| formula | symmetry | method | specific heat c_v at 298 K [J/(g K)] |
|---|---|---|---|
| cubic CoMnTiSi | No. 216 | r2SCAN meta-GGA | 0.447 |
| monoclinic tin sesquiselenide | No. 9 | r2SCAN+rVV10 | 0.253 |
| tetragonal Bi2Ni4Ti3Sb2 | No. 121 | r2SCAN meta-GGA | 0.245 |
| tetragonal ordered Na0.5Li0.5AlTe2 | No. 82 | r2SCAN+rVV10 | 0.312 |
| TiRhBi | F-43m | r2SCAN meta-GGA | 0.196 |
| thiospinel manganese thiochromite | - | r2SCAN meta-GGA | 0.536 |
| orthorhombic potassium arsenite | No. 57 | r2SCAN meta-GGA | 0.560 |
| orthorhombic Ag5PS4Cl2 | No. 38 | r2SCAN meta-GGA | 0.359 |
| orthorhombic MnNa2Cl4 | No. 55 | r2SCAN+U | 0.686 |
| monoclinic sodium trithiocarbonate | No. 15 | r2SCAN meta-GGA | 0.807 |
| triclinic Hf7CeO16 | No. 2 | r2SCAN meta-GGA | 0.279 |
| monoclinic ordered Hf0.5Ti0.5O2 | No. 13 | r2SCAN meta-GGA | 0.379 |
| Ba2CuSi2O7 | P-421m | r2SCAN meta-GGA | 0.430 |
| VFe4AlSi2 | R-3m | r2SCAN meta-GGA | 0.462 |
| pharmacolite (CaHAsO4·2H2O) | - | r2SCAN+rVV10 | 0.845 |
| orthorhombic barium bromate | No. 43 | r2SCAN meta-GGA | 0.445 |